vapor-phase ligand metathesis of TaHCl₄ with BH₃ giving TaH₂Cl₃ and BH₂Cl | collision-limit rate theory on PW6B95-D3(BJ)//ωB97X-D3(BJ) (remark: not checked against measurements; no saddle was found, and the real rate may be far lower; the pair may be trapped as a complex) | log10 of an upper bound on the rate constant in cm³ molecule⁻¹ s⁻¹ (100 °C, high-pressure limit): -15.0 | log10 of an upper bound on the rate constant in cm³ molecule⁻¹ s⁻¹ (200 °C, high-pressure limit): -13.6 | log10 of an upper bound on the rate constant in cm³ molecule⁻¹ s⁻¹ (300 °C, high-pressure limit): -12.6 | log10 of an upper bound on the rate constant in cm³ molecule⁻¹ s⁻¹ (400 °C, high-pressure limit): -12.0